Crystal	Symmetry	System	Theory	Number of surviving Ga vacancies	Number of surviving P vacancies	Total number of atoms left in interstitial, off-lattice or antisite positions	Number of same-species replacements	Final PKA displacement [Å]
cubic GaP (gallium phosphide)	F-43m	recoiling P atom, bonded to 4 Ga, 144-atom cell at 0 K, kicked about 3° off [100], 52° from pointing at a bonded neighbour, on a line that passes 1.8 Å from the Ga atom 4.2 Å ahead, one trajectory after a recoil of 13.1 eV	r2SCAN molecular dynamics	0.00	1	3	0.00	4.2